{"compound": "gas-phase dissociative ionization e⁻ + MoO2(NMe2) → MoO2 + NMe2⁺ (rearranged) + 2 e⁻", "method": "ωB97M-V//ωB97X-D3(BJ)", "remark": "not checked against measurements", "thermochemical threshold energy at 0 K [eV]": 9.58}
{"compound": "monoclinic hafnium oxide", "space_group": "#14", "system": "Hf-site In next to Hf-site Ta, charge +1, spin 1/2, about C1 symmetry, nucleus: Ta with 7 O at 1.93 to 2.25 Å, part of the defect, 3.71 Å from the atom with the most spin", "method": "r2SCAN on HSE06 geometries", "net spin on the atom (in its Voronoi cell) [electrons]": -0.003}
{"compound": "Ru(chd)(CO)3 adsorbed on Ru(10-15) precovered with 5.9 O per nm²", "system": "1.69 nm² cell, chd: 1,3-cyclohexadiene", "method": "RPBE//rev-vdW-DF2", "remark": "the same calculation in rev-vdW-DF2 missed its lab check on clean surfaces; a ligand is bound by another atom than usual; the layer rearranges into a higher form than its reference, and a lower one may exist; an adsorbed state may be short-lived; it may split as it lands; the search may have missed a lower arrangement of the layer; it binds differently on the clean surface", "change in adsorption energy from the clean surface (positive if weaker) [eV]": 2.13}
{"compound": "amorphous In-Ga-O with In:Ga = 1:2", "system": "O atom (bonded to 2 Ga; to 3 Ga without the defect; 2.69 Å from the defect) at an O vacancy holding two H (charge 0; as two H on metals; the missing O was bonded to 3 Ga; nearest metals Ga at 1.9 Å, Ga at 2.3 Å, Ga at 2.7 Å, Ga at 3.0 Å and Ga at 3.3 Å)", "method": "LAK on r2SCAN geometries", "remark": "such values missed their lab check; a learned potential made the glass; includes a lasting rearrangement of the glass; the sign means little, as η is near 1", "quadrupole coupling C_Q of ¹⁷O [MHz]": 3.90}